Computed values

## hexagonal Sc5Sn3 (P6_3/mcm)
r²SCAN results
net magnetic moment μ: 0.00 μ_B/atom

## orthorhombic Ba2CuO3 (Immm)
r²SCAN results
ρ_calc: 6.28 g/cm3
E_compound − E_competing phases: -26 meV atom⁻¹
crystal binding energy relative to isolated atoms: 4.94 eV per atom

## trigonal Li2MnO2 (P-3m1)
r²SCAN results
net magnetic moment μ: 0.00 μ_B/atom

## orthorhombic CaRu2GeN (Cmcm)
r²SCAN results
formation energy: -0.54 eV per atom

## orthorhombic Ta3Al (001) (Cmcm)
r²SCAN results
remark: on (001), N next to Ta, H to Al and Ta
r2SCAN energy of NH3 fragments coadsorbed on neighboring sites: -1.95 eV

## monoclinic Ca2Rh3Si5 (010) (C2/c)
r²SCAN results
work function: 3.94 eV

## triclinic Cu32Cd15CoO64 (P1)
r2SCAN+U results
ρ_calc: 6.72 g/cm3
E_compound − E_competing phases: 12 meV atom⁻¹

## monoclinic Mn6AlSi (010) (C2/m), slab: large
RPBE results
remark: relaxed again to an a axis 14% shorter than its try's
ΔE_ads(OH) at the RPBE level: -0.79 eV